Calculated properties

[r2SCAN] LiBeN [No. 14]: hole effective mass at 15° from the c axis = 1.1 mₑ, m_h* (15° from a*) = 4.6 mₑ, hole effective mass along [010] = 4.6 mₑ
[r2SCAN] MnIn2AlS6 [No. 15]: hole effective mass at 2° from the c axis = 2.0 mₑ, hole effective mass along [010] = 6.0 mₑ, m_h* (2° from a*) = 6.1 mₑ